Simulation summary

Q: What does r2SCAN give for Ni at the Σ3 (112)[1-10] symmetric tilt grain boundary in fcc Al (most stable site, one solute atom per 0.78 nm²) (remark: may depend on the cell's size)?
A: The shortest Ni-Al distance from the solute is 2.32 Å, the Bader charge of the Ni solute is -3.82 e and the Voronoi volume of the Ni solute is 12.2 Å³.

Task: estimate the r2SCAN result for Ni-for-Sc substitution at the Σ3 (112)[1-10] STGB of L1_2 Al3Sc (most stable site, one solute atom per 1.64 nm²).
Answer: shortest Ni-Al distance from the solute 2.46 Å and Voronoi volume of the Ni solute 14.3 Å³